First-principles data

According to HSE06-D3(BJ)//r²SCAN+rVV10, SiH4 adsorbed on amorphous SiO$_{2}$ with 4.1×10¹⁴ OH/cm² (1.45 nm² cell) (remark: not checked against measurements; one patch of a glass that a learned potential made; the slab has a lower form) has a molecular adsorption energy (negative if bound) of -0.41 eV.